First-principles data

RPBE ΔSCF on r²SCAN+rVV10 geometries predicts that a surface Mo atom (bonded to 10 Mo, and to Cl and Ti of the adsorbate; 1.1 Å below the adsorbate-free surface's top heavy atom) beside reacted TiCl4 (split into Cl2Ti (on Mo and O) and 2 × Cl (on Mo)) on Mo(110)-(2×1)-O (θ = 1/2, 3-fold hollow sites) (coverage 0.89 per nm²) (remark: its lab check passed, but had no case like this; other products may be lower) has a Mo 3d5/2 core-level binding energy (CLBE, Fermi-level reference, aligned to one measured peak) of 227.79 eV and a Mo 3d5/2 BE shift from the substrate signal of -0.10 eV.